Simulation summary

Task: estimate the DFT (r2SCAN) result for IrSn (P21/c).
Answer: formation energy per atom -0.06 eV per atom

Q: What does MS-PBEl give for rutile VO2 (P42/mnm) (+1.2% shear strain between [110] and [001])?
A: The density of states N(E) averaged over approximately EF ± 0.2 eV is 0.423 states/eV per atom, the spin polarisation of the electronic states near the Fermi level is 100 % and the maximum spin magnetic moment on a single atom is 1.129 μB.

Task: estimate the rVV10 result for Sn3Ge3Cl16 (P1, No. 1) (under uniaxial strain of +4.5% in the [100] direction, other dimensions fixed).
Answer: mh* (harmonic average over directions) 1.378 m₀, E(ε) − E(0) 4.890 meV per atom and uniaxial stress (+ tensile, − compressive) 1.224 GPa

Q: What does HSE06+D3(BJ) give for C17H10N5O8Se4 (P-1, No. 2) (in the C17H10N5O8S4 lattice) (remark: doubtful: the cell isn't fully relaxed)?
A: The electron effective mass m* is 5.65 m₀.

As measured, unstrained CrSi2 (P6222) has a band gap of 0.3 eV (300 K).
Q: What does vdW-DF-C09 give for C40 CrSi2 (P6222) (-1% uniaxial strain along [0001])?
A: The theoretical band gap Eg is 0.34 eV.

Task: estimate the PET-OMAD-S (machine-learned potential) result for TiNb2TaSi4 (Pmm2).
Answer: B0 163 GPa

Task: estimate the DFT (r2SCAN) result for ReCo2Si (Fm-3m) (on the lattice of MnCo2Si).
Answer: density of states N(E) averaged over approximately EF ± 0.2 eV 0.589 states/eV per atom, mean Fermi speed 3.566 10⁵ m/s, spin polarisation of the electronic states near the Fermi level -11.14 % and maximum spin magnetic moment on a single atom 1.599 μB

Task: estimate the rev-vdW-DF2 result for PbGe2Cl6 (C2/m, No. 12) (under uniaxial strain of -3% in the [100] direction, other dimensions fixed).
Answer: mh* (harmonic average over directions) 2.393 m₀